| formula | symmetry | case | theory | remark | result |
|---|---|---|---|---|---|
| S substituting for one Co atom at a depth of 0.9 Å in Co/Si-terminated CoSi(100) | - | relaxed S position: off-site | rev-vdW-DF2 | this method missed its lab check on pure metals; the clean slab may be magnetic; metastable, as the impurity lies lower away from the site | reaction energy for replacing one Co with S, consuming H$_{2}$S(g) and forming H$_{2}$(g) and ferromagnetic Co(s) 0.08 eV |
| InGaZnO$_{4}$ | P2/m, #10 | O$_{i}$, cation-ordered supercell, global-minimum configuration found per charge state | r2SCAN | not checked against measurements | defect relaxation volume for q = 0 10.1 Å³; dE_f/dε for biaxial strain in the (001) plane, tension positive, q = 0 -28 meV/%; dE_f/dε (uniaxial stress ∥ [100], tensile ε > 0, q = 0) -36 meV/% |
| polar Pca2₁ ZrO$_{2}$ containing Fe on 12.5% of cation sites together with compensating O-site vacancies on 3.12% of O sites | - | zero stress, one Zr$_{28}$Fe$_{4}$O$_{62}$ SQS supercell, coherent switching, oxygen moving across the cation planes, Pbcm pathway | PBEsol | the same calculation in r2SCAN+rVV10 missed its lab check; includes an atom's hop to another site; an electronic state is unsure; real films switch at far lower fields | intrinsic coercive field from the maximum slope of the switching path, forward 13.7 MV/cm; backward-switching intrinsic E$_{c}$, from the steepest gradient of the energy–polarization path 11.6 MV/cm |
| amorphous SiO2 with 4.1 OH per nm² | - | reaction O-[C4H12NSi]* + MoCp2H2 → O-MoH(C5H5)2* + [C4H12NSi]H (MoCp2H2 = bis(cyclopentadienyl)dihydridomolybdenum) at a full inhibitor layer of bis(dimethylamino)dimethylsilane (bound by SiMe2(NMe2)2 + H* → SiC4H12N* + C2H7N; 2.1 per nm²), 1.45 nm² cell | HSE06-D3(BJ)//r2SCAN+rVV10 | not checked against measurements; one patch of a glass that a learned potential made; the slab has a lower form | ΔE$_{rxn}$ (separated reactants → adsorbed products) 0.93 eV; reaction energy from the separated reactants to the separated products 1.46 eV |
| diamond cubic Si | Fd$\bar{3}$m, #227 | Re$_{Si}$ | HSE06 | - | E$_{ZPL}$ (electron capture, initial charge 0) 0.69 eV |
| Ni$_{2}$Ga$_{3}$ | P$\bar{3}$m1, #164 | - | RPBE | not checked against measurements | spin-summed Fermi surface area 22.2 Å⁻²; average carrier speed at the Fermi level 7.51 ×10⁵ m/s; N(E$_{F}$) 0.306 states/(eV atom) |
| amorphous indium gallium zinc oxide with an atomic ratio of In:Ga:Zn = 3:1:1 | - | Zn atom (neighbours O at 1.89, 1.93, 2.05 and 2.19 Å; nearest metal In at 3.12 Å; 2.07 Å from the defect) at an O vacancy (charge +2; the missing O was bonded to 2 In, 1 Ga and 1 Zn; nearest metals Zn at 2.1 Å, In at 2.4 Å, Ga at 2.5 Å, In at 2.7 Å and Zn at 3.3 Å) | LAK on r2SCAN geometries | such values missed their lab check; a learned potential made the glass; includes a lasting rearrangement of the glass; the sign means little, as η is near 1 | ⁶⁷Zn NQCC (C_Q) 41.4 MHz; electric-field-gradient (EFG) asymmetry η 0.84 |
| Ca$_{3}$Ir$_{4}$Si$_{4}$ | I$\bar{4}$3m, #217 | crystal structure from r2SCAN | r2SCAN + SOC | - | resistivity–mean free path product, constant-λ approximation 35.5 ×10⁻¹⁶ Ω m² |
| adsorbed NH$_{3}$ on Si/Ti-terminated Ti$_{5}$Si$_{3}$(0001) | - | - | detailed balance with unit sticking on RPBE//rev-vdW-DF2 | the same calculation in rev-vdW-DF2 missed its lab check on binding energies; the program warned about an electronic state | common logarithm of the desorption rate coefficient k$_{des}$ in s⁻¹ at 200 °C 7.8; common logarithm of the desorption rate coefficient k$_{des}$ in s⁻¹ at 300 °C 9.1; common logarithm of the desorption rate coefficient k$_{des}$ in s⁻¹ at 400 °C 10.0 |
| the aqueous cleavage of the Si-Br bond of SiH3-Br by acid hydrolysis with H3O⁺ | - | 3 further explicit waters, etchant at 1 mol/L, associative path | LC-ωPBE-D3(BJ)/SMD//B3LYP-D4 | this method missed its lab check; probably too high, as the hydronium must stay beside the bond | free energy of the pre-reaction complex with respect to the isolated reactants at 25 °C 33.2 kJ/mol; free energy of the adduct intermediate relative to the isolated reactants at 25 °C 47.2 kJ/mol; free energy of the second transition state (Si–Br bond breaking and hydrogen transfer) with respect to the isolated reactants at 25 °C 55.8 kJ/mol; Gibbs free energy of the product complex relative to the separated reactants at 25 °C 40.9 kJ/mol |
| amorphous indium zinc oxide with an atomic In:Zn ratio of 1:2 | - | O atom (bonded to 1 In and 3 Zn; 3.22 Å from the defect) at an O vacancy holding one H (charge +1; as H on metal; the missing O was bonded to 1 In and 2 Zn; nearest metals Zn at 1.9 Å, In at 2.0 Å, Zn at 2.0 Å, In at 3.2 Å and Zn at 3.3 Å) | LAK on r2SCAN geometries | such values missed their lab check; a learned potential made the glass | ¹⁷O quadrupole coupling constant (C_Q) -1.85 MHz |
| gaseous LuMe3 | - | name: trimethyllutetium | ωB97X-D3(BJ) | - | centre-to-ligand Lu–C distance 2.300 Å; smallest C–Lu–C valence angle 114 °; widest angle at lutetium between two Lu–C bonds 115 ° |